DFT results

The point defect Zr_Hf in Hf2MoPt (space group Fm-3m) (12.5% Zr) was studied in SOGGA, where its DOS near EF (about ±0.4 eV) equals 0.440 states/eV per atom.
MgAgCu2(100) surface (space group I4/mmm) (7.7 Å film) was studied in GGA-PBEsol (remark: doubtful), where its DOS near EF (about ±0.2 eV) equals 0.316 states/eV per atom.